| Formula | System | Functional | Remark | Activation barrier (from the adsorbed state) [eV] | Transition-state energy (relative to the separated reactants) [eV] |
|---|---|---|---|---|---|
| amorphous HfO<sub>2</sub> with 6.7×10¹⁴ OH/cm² | reaction O-H* + Mo(NtBu)2(NMe2)2 → O-Mo(NtBu)2(NMe2)* + HNMe2 (Mo(NtBu)2(NMe2)2 = bis(tert-butylimido)bis(dimethylamido)molybdenum), 2.39 nm² surface unit cell | r²SCAN+rVV10 | this method missed its lab check on barriers; one patch of a glass that a learned potential made | 0.29 | -1.41 |